First-principles data

DFT (PBEsol) predicts that the (100) surface plane of tetragonal Co2HfSi2 (I4/mmm, #139) (d_slab = 7.4 Å) has a WF of 4.7 eV.
As measured, ZrSi2 (Cmcm) has a work function of 3.8 eV (298 K). DFT (PBEsol) gives the (001) surface plane of C49 ZrSi2 (d_slab = 5.5 Å) a WF of 4.3 eV.
DFT-LDA gives the (110) surface plane of tetragonal AgCuAl2 (P4mm, #99) (d_slab = 8.0 Å) a WF of 4.6 eV.
r2SCAN meta-GGA predicts that the (001) surface of Mo4GaSe8 (F-43m) (15.2 Å film) (remark: doubtful) has a WF of 5.1 eV.
DFT (PBEsol) gives the (110) surface plane of tetragonal YScAs2 (P4/mmm, #123) (d_slab = 8.4 Å) a WF of 3.9 eV.
WC predicts that the (010) surface of FeB4 (Pnnm) (10.5 Å film) (remark: doubtful) has a WF of 5.8 eV.
DFT (PBE) gives the (110) surface plane of tetragonal V2N (I4_1/amd, #141) (d_slab = 7.0 Å) a WF of 3.5 eV.
Experimentally, Pt (fcc, Fm-3m) has a work function of 5.32 eV. DFT (PBE) gives the (11-20) surface plane of hexagonal close-packed Pt (d_slab = 8.3 Å) a WF of 5.3 eV.
AM05 gives the (110) surface plane of tetragonal YScN2 (P4/mmm, #123) (d_slab = 11.7 Å) a WF of 2.9 eV.
PW91 gives the (001) surface of W2Mo (Fmmm) (20.0 Å film) a WF of 4.8 eV.
vdW-DF gives the (001) surface plane of orthorhombic PdSi (Pmmn, #59) (d_slab = 5.0 Å) a WF of 4.3 eV.
DFT (PBEsol) gives the (100) surface plane of marcasite-type RuSb2 (Pnnm, #58) (d_slab = 15.0 Å) a WF of 4.6 eV.
DFT-LDA gives the (100) surface plane of monoclinic Ni3Te2 (P2_1/m, #11) (d_slab = 12.2 Å) a WF of 4.6 eV.
DFT (PBEsol) predicts that the (010) surface plane of β-AuSe (d_slab = 5.6 Å) has a WF of 4.8 eV.
DFT (PBEsol) predicts that the (0001) surface plane of rhombohedral Fe2S3 (R-3c, #167) (d_slab = 4.6 Å) (remark: doubtful) has a WF of 5.5 eV.
DFT (PBE) gives the (111) surface plane of cubic MoIr3 (Pm-3m, #221) (d_slab = 11.1 Å) a WF of 5.3 eV.
DFT (PBEsol) predicts that the (11-20) surface plane of hexagonal SrAlGe (P-6m2, #187) (d_slab = 6.4 Å) (remark: doubtful) has a WF of 3.6 eV.
PBE+D3 gives the (110) surface plane of fluorite-type Al2Cu (Fm-3m, #225) (d_slab = 12.3 Å) a WF of 4.4 eV.
DFT (PBE) gives the (010) surface of TiPtGe2 (Pmc21) (6.5 Å film) a WF of 4.8 eV.
DFT (PBEsol) predicts that the (001) surface plane of cubic MnS2 (Fd-3m, #227) (d_slab = 7.0 Å) has a WF of 5.5 eV.
DFT (PBEsol) gives the (110) surface plane of α-LiBi (d_slab = 9.4 Å) a WF of 3.8 eV.
Measurements on TiSi2 (Fddd) find a work function of 3.95 eV. DFT-LDA gives the (001) surface plane of C49 TiSi2 (d_slab = 8.9 Å) a WF of 4.7 eV.
In experiments on Pr2O3 (phase not stated), the work function is 2.8 eV (apparent, from Richardson plot, thermionic emission). DFT (PBEsol) gives the (0001) surface plane of trigonal Pr2O3 (P-3m1, #164) (d_slab = 5.9 Å) a WF of 3.2 eV.
DFT (PBE) predicts that the (110) surface plane of tetragonal NaScPd2 (P4/mmm, #123) (d_slab = 6.8 Å) has a WF of 3.5 eV.
PW91 predicts that the (100) surface plane of tetragonal VMnC (I-4m2, #119) (d_slab = 7.9 Å) (remark: doubtful) has a WF of 4.3 eV.
r2SCAN meta-GGA predicts that the (110) surface of RuCoSi4 (C2/m) (7.1 Å film) has a WF of 4.8 eV.
r2SCAN meta-GGA gives the (11-20) surface plane of rhombohedral TiCrC2 (R-3m, #166) (d_slab = 8.8 Å) (remark: doubtful) a WF of 4.4 eV.
DFT (PBE) predicts that the (010) surface plane of orthorhombic WSiGe (Pmmn, #59) (d_slab = 12.1 Å) has a WF of 4.5 eV.
DFT (PBEsol) predicts that a (0001)-cut slab of Ce2O3 (approximately 12 Å thick, with S on the outermost O sites) has a WF of 5.5 eV.
In experiments on Ag (phase not stated), the work function is 4.64 eV (one particular crystal face). PBE+D3(BJ) predicts that the (0001) surface plane of hexagonal close-packed Ag (d_slab = 11.7 Å) (remark: doubtful: the k-mesh, or the interpolation on it, may be too coarse) has a WF of 4.5 eV.
r2SCAN meta-GGA predicts that the (001) surface plane of orthorhombic NiAl2 (Immm, #71) (d_slab = 16.0 Å) has a WF of 4.2 eV.
In experiments on Os (P63/mmc), the work function is 6 eV (polycrystal, Richardson value with fitted prefactor, thermionic emission). r2SCAN meta-GGA gives the (10-11) surface plane of hexagonal Os (P6_3/mmc, #194) (d_slab = 12.5 Å) a WF of 5.3 eV.